Task: estimate the r2SCAN result for H_{i}-F_{i} in low quartz (SiO2) (M_tot = 1 μ_B at q = +1, M_tot = 0 μ_B at q = 0, metastable state at q = 0) (remark: one charge would lose its carrier to a band; from an extrapolated curve; such barriers missed their lab check, and real ones can be far lower).
Answer: hole capture barrier Eb (classical, CCD, initial charge state q = 0) 0.42 eV and Marcus barrier for hole capture in charge state 0 0.47 eV

Q: What does DD-r2SCAN give for Nb on Ga's site in wurtzite GaN (P63mc) (net spin 1 μB at charge +1 and 2 μB at charge 0) (remark: from an extrapolated curve; such barriers missed their lab check, and real ones can be far lower)?
A: The hole capture barrier Eb (classical, CCD, initial charge state q = 0) is 2.28 eV.

Task: estimate the HISS result for the Be_{Hf} defect in monoclinic HfO2 (P21/c, No. 14) (M_tot = 0 μ_B at q = 0, M_tot = 1 μ_B at q = -1, metastable state at q = 0) (remark: it has rearranged away from the named sites; the same atoms are lower as another defect; a lower electronic state was found; one charge is never the lowest (negative U); from an extrapolated curve; such barriers missed their lab check, and real ones can be far lower).
Answer: height of the crossing point above the initial-state minimum in the configuration coordinate diagram, electron capture at q = 0 0.00 eV and non-radiative electron-capture barrier by Marcus theory, starting from charge state 0 0.07 eV

Task: estimate the DD-r2SCAN result for the V_{C} defect in 4H-SiC (quasi-cubic C site, spin moment 0 μB in charge state 0 and 1 μB in charge state -1) (remark: a lower electronic state was found; one charge is never the lowest (negative U); the carrier changes its orbital on the way; from an extrapolated curve; such barriers missed their lab check, and real ones can be far lower).
Answer: height of the crossing point above the initial-state minimum in the configuration coordinate diagram, electron capture at q = 0 0.00 eV

Task: estimate the HISS result for the V_{Zn} defect in ZnGaInO4 (P2/m, No. 10) (ordered-cation model, N↑ − N↓ equivalent to 1 μB at q = -1 and 0 μB at q = -2) (remark: one charge is never the lowest (negative U); from an extrapolated curve; such barriers missed their lab check, and real ones can be far lower).
Answer: hole capture barrier Eb (classical, CCD, initial charge state q = -2) 0.06 eV

Q: What does HSE06 give for Al on Si's site next to Au on Si's site in diamond cubic Si (Fd-3m) (net spin 1 μB at charge +1 and 2 μB at charge 0) (remark: the spin is unsure; from an extrapolated curve; such barriers missed their lab check, and real ones can be far lower)?
A: The hole capture barrier Eb (classical, CCD, initial charge state q = 0) is 0.05 eV.

Task: estimate the r2SCAN result for the V_{O} defect in monoclinic Ga2O3 (at the O site with 3 Ga neighbors (average distance 1.91 Å), spin moment 0 μB in the +2 charge state and 1 μB in the +1 charge state, with the +2 charge state in a metastable structure) (remark: one charge is never the lowest (negative U); one vibration describes it poorly; from an extrapolated curve; such barriers missed their lab check, and real ones can be far lower).
Answer: height of the crossing point above the initial-state minimum in the configuration coordinate diagram, electron capture at q = +2 0.25 eV and non-radiative electron-capture barrier by Marcus theory, starting from charge state +2 0.14 eV

Q: What does DD-r2SCAN give for the Ir_{Si} defect in β-Si3N4 (net spin moment: 0 μB for charge -3, 1 μB for charge -4) (remark: a lower electronic state was found; an unsure charge correction; such barriers missed their lab check, and real ones can be far lower)?
A: The height of the crossing point above the initial-state minimum in the configuration coordinate diagram, electron capture at q = -3 is 0.25 eV and the non-radiative electron-capture barrier by Marcus theory, starting from charge state -3 is 0.11 eV.